compound & symmetry & system & theory & remark & result \\
\hline
monoclinic In1 S1 Sb3 Se4 Te1 & Cm, monoclinic & - & PET-OMAD-S+D3(BJ) (machine-learned potential) & - & bulk modulus 46 GPa \\
cubic TiMn$_{2}$Ga & Fm$\bar{3}$m & - & MGGAC & doubtful & density of states within about 0.2 eV of the Fermi level 0.678 states/eV per atom; mean Fermi velocity 4.305 10⁵ m/s; spin polarisation near the Fermi level -30.55 %; largest spin moment on one atom 3.383 μB \\
cubic Rb$_{2}$PdH$_{6}$ & Fm$\bar{3}$m & P = 3 GPa & DFT-HSE06 & - & calculated smallest direct gap 4.315 eV \\
triclinic KGaSnSeS$_{3}$ & P1 & keeping the KGaGeSeS$_{3}$ lattice & DFT-PBEsol & - & lowest optical phonon at the zone centre (negative if imaginary) 57.17 cm⁻¹ \\
Ba2Mg2As2O & I4/mmm & - & DFT-PBEsol & - & formation energy -1.47 eV/atom \\
orthorhombic CsMgAuSe$_{2}$ & Cmme & - & DFT-PBEsol & - & volume 28.8 Å³/atom \\
orthorhombic Cu$_{3}$TaS$_{2}$Te$_{2}$ & Cmm2 & ε_[010] = +3%, uniaxial & DFT-r2SCAN & - & lowest optical phonon at the zone centre (negative if imaginary) 68.89 cm⁻¹; mean electronic relative permittivity 7.092; long-wavelength refractive index (mean over directions) 2.663 \\
tetragonal BaCuSn$_{3}$ & I4mm & - & PET-OMat-S (machine-learned potential) & - & elastic constant C44 20.78 GPa; Poisson's ratio (Hill average) 0.342; longitudinal speed of sound in a polycrystal 3.204 km/s; transverse speed of sound in a polycrystal 1.570 km/s; elastic Debye temperature 173.7 K \\